{"formula": "(010)-oriented monoclinic CoPt₂Ni₃ surface", "sg": "Cm", "case": "6.6 Å thin film", "xc": "HISS", "D(E) averaged from about 0.2 eV below to about 0.2 eV above EF [states/eV per atom]": 0.204, "maximum site-projected spin moment [μB]": 2.552}
{"formula": "Y4Ge2N", "sg": "I4/mmm", "xc": "optB88-vdW", "D(E) averaged from about 0.2 eV below to about 0.2 eV above EF [states/eV per atom]": 0.743}